First-principles data

Calculations on calcium phosphide (Ca3P2) (Pnma) with r2SCAN+rVV10 yield a frequency of the lowest Γ-point optical mode of 71 1/cm and a highest Γ-point phonon frequency including LO–TO splitting of 349 1/cm. Calculations on potassium hexafluorophosphate (KPF6) (R-3) with r2SCAN+rVV10 yield a frequency of the lowest Γ-point optical mode of 74 1/cm and a highest Γ-point phonon frequency including LO–TO splitting of 914 1/cm. With r2SCAN+rVV10, we obtain for Li2AlCl5 (P-1) a frequency of the lowest Γ-point optical mode of 54 1/cm and a highest Γ-point phonon frequency including LO–TO splitting of 528 1/cm. With r2SCAN+rVV10, we obtain for PbFCl-type CaBrF (P4/nmm) a frequency of the lowest Γ-point optical mode of 86 1/cm, a highest Γ-point phonon frequency including LO–TO splitting of 443 1/cm and a lowest principal static relative permittivity of 6.63. Calculations on SnICl (Pmn2_1) with r2SCAN+rVV10 yield a frequency of the lowest Γ-point optical mode of -13 1/cm, a highest Γ-point phonon frequency including LO–TO splitting of 274 1/cm and a lowest principal static relative permittivity of 13.55. With r2SCAN+rVV10, we obtain for SrMg2Sb2 (P-3m1) a frequency of the lowest Γ-point optical mode of 78 1/cm and a highest Γ-point phonon frequency including LO–TO splitting of 265 1/cm. Calculations on Lu2AgBiTe2 (P-3m1) with r2SCAN+rVV10 yield a frequency of the lowest Γ-point optical mode of 43 1/cm and a maximum vibrational wavenumber of 152 1/cm. With r2SCAN+rVV10, we obtain for Cs2KSc3Zr2S10 (Cm) a frequency of the lowest Γ-point optical mode of 46 1/cm and a highest Γ-point phonon frequency including LO–TO splitting of 377 1/cm. With r2SCAN+D4, we obtain for YBi2O3Cl3 (P2_1/m) a frequency of the lowest Γ-point optical mode of 55 1/cm, a highest Γ-point phonon frequency including LO–TO splitting of 564 1/cm and a lowest principal static relative permittivity of 10.05. Calculations on LiAlGeO4 (P6_422) with r2SCAN+rVV10 yield a frequency of the lowest Γ-point optical mode of -56 1/cm and a highest Γ-point phonon frequency including LO–TO splitting of 1010 1/cm. Calculations on Rb3Au3Sb2 (R-3m) with r2SCAN+rVV10 yield a frequency of the lowest Γ-point optical mode of 29 1/cm and a highest Γ-point phonon frequency including LO–TO splitting of 195 1/cm. With r2SCAN+rVV10, we obtain for K7TaAs4 (Pmn2_1) a frequency of the lowest Γ-point optical mode of 44 1/cm and a maximum vibrational wavenumber of 253 1/cm. With r2SCAN+rVV10, we obtain for Si2B2O7 (P1) a frequency of the lowest Γ-point optical mode of 83 1/cm and a highest Γ-point phonon frequency including LO–TO splitting of 1525 1/cm. With r2SCAN+rVV10, we obtain for LiCaLaCl6 (P3) a frequency of the lowest Γ-point optical mode of 91 1/cm, a highest Γ-point phonon frequency including LO–TO splitting of 294 1/cm and an average frequency ω_avg of the polar lattice vibrations of 137 1/cm. With r2SCAN+rVV10, we obtain for RbBiS2 (R-3m) a frequency of the lowest Γ-point optical mode of 51 1/cm and a highest Γ-point phonon frequency including LO–TO splitting of 269 1/cm. With r2SCAN+rVV10, we obtain for NaCaSb (P6_3/mmc) a frequency of the lowest Γ-point optical mode of 82 1/cm and a highest Γ-point phonon frequency including LO–TO splitting of 219 1/cm. Calculations on TlAsS2 (R-3m) with r2SCAN+rVV10 yield a frequency of the lowest Γ-point optical mode of -87 1/cm and a highest Γ-point phonon frequency including LO–TO splitting of 282 1/cm. With DFT-r2SCAN, we obtain for MgTi4InC2 (P-6m2) a frequency of the lowest Γ-point optical mode of 67 1/cm and an ω_max(Γ) without LO-TO splitting of 625 1/cm. With r2SCAN+rVV10, we obtain for CsSi4(SeH)3Se7 (R3) a frequency of the lowest Γ-point optical mode of 38 1/cm and a highest Γ-point phonon frequency including LO–TO splitting of 1876 1/cm. Calculations on TlTaBr5Cl3 (P1) with r2SCAN+rVV10 yield a frequency of the lowest Γ-point optical mode of 21 1/cm and a highest Γ-point phonon frequency including LO–TO splitting of 380 1/cm. With r2SCAN+rVV10, we obtain for KBi(IO3)4 (Cc) a frequency of the lowest Γ-point optical mode of 33 1/cm, a highest Γ-point phonon frequency including LO–TO splitting of 816 1/cm and a lowest principal static relative permittivity of 18.52. With r2SCAN+rVV10, we obtain for Tl2ThSnTe4 (C2/m) a frequency of the lowest Γ-point optical mode of 37 1/cm and a maximum vibrational wavenumber of 153 1/cm. With r2SCAN+rVV10, we obtain for PbBrCl3 (P2_1/m) a frequency of the lowest Γ-point optical mode of 32 1/cm and a highest Γ-point phonon frequency including LO–TO splitting of 329 1/cm. With r2SCAN+D4, we obtain for cadmium phosphorus triselenide (Cd2P2Se6) (R-3) a frequency of the lowest Γ-point optical mode of 29 1/cm, a highest Γ-point phonon frequency including LO–TO splitting of 462 1/cm and a lowest principal static relative permittivity of 5.86. With r2SCAN+rVV10, we obtain for Li2(NH3)CN2 (P1) a frequency of the lowest Γ-point optical mode of 100 1/cm and a highest Γ-point phonon frequency including LO–TO splitting of 3569 1/cm. Calculations on LiCa2CuSb4 (P-4m2) with r2SCAN+rVV10 yield a frequency of the lowest Γ-point optical mode of -97 1/cm and an ω_max(Γ) without LO-TO splitting of 398 1/cm. Calculations on RbI2O5F (Pc) with r2SCAN+rVV10 yield a frequency of the lowest Γ-point optical mode of 53 1/cm, a highest Γ-point phonon frequency including LO–TO splitting of 872 1/cm and an average frequency ω_avg of the polar lattice vibrations of 134 1/cm. Calculations on thallium(I) sulfide (Tl2S) (P31m) with r2SCAN+rVV10 yield a frequency of the lowest Γ-point optical mode of 7 1/cm and a highest Γ-point phonon frequency including LO–TO splitting of 227 1/cm. With r2SCAN+rVV10, we obtain for Tl2HgBr4 (P2_1) a frequency of the lowest Γ-point optical mode of 16 1/cm, a highest Γ-point phonon frequency including LO–TO splitting of 175 1/cm and an average frequency ω_avg of the polar lattice vibrations of 45 1/cm. With r2SCAN+rVV10, we obtain for LaBiO2Se (Cmcm) a frequency of the lowest Γ-point optical mode of 77 1/cm, a highest Γ-point phonon frequency including LO–TO splitting of 544 1/cm and an average frequency ω_avg of the polar lattice vibrations of 109 1/cm. With r2SCAN+rVV10, we obtain for rubidium germanium bromide (RbGeBr3) (Pna2_1) a frequency of the lowest Γ-point optical mode of 27 1/cm, a highest Γ-point phonon frequency including LO–TO splitting of 217 1/cm and an average frequency ω_avg of the polar lattice vibrations of 74 1/cm. Calculations on LiAgGe2Te3 (R3m) with r2SCAN+rVV10 yield a frequency of the lowest Γ-point optical mode of -57 1/cm and a highest Γ-point phonon frequency including LO–TO splitting of 317 1/cm.